Calculated properties

[ωB97X-D3(BJ)] reaction of Ti(NH2)3F with NH3 to form Ti(NH2)4 and HF in the gas phase: length of the new titanium–nitrogen bond in the first reaction product = 1.89 Å, Mayer bond order between the newly bonded Ti and N atoms in the first product = 1.06, charge on Ti in the first product from Hirshfeld population analysis = 0.58 e, length of the newly formed H–F bond in the second product = 0.93 Å, second-product Mayer bond order for the newly created H–F bond = 0.97